compound & space group & method & remark & energy difference ΔE with respect to the Pm phase [meV/atom] \\
\hline
Zr$_{2}$N$_{2}$O & #62 & r2SCAN meta-GGA & doubtful: it includes the strain energy of another functional's geometry & -27.83 \\